DFT (LDA) gives a sheet of HfTaS2Se2 (space group C2/m) (4 layers) a calculated band gap E<sub>g</sub> of 0.00 eV.